{"compound": "iron oxyhydroxide (FeO(OH))", "space_group": "No. 109", "method": "a study of an altermagnet's splitting in HSE06 (with r²SCAN's k-mesh correction)", "average altermagnetic spin splitting (HSE06) [eV]": 0.085}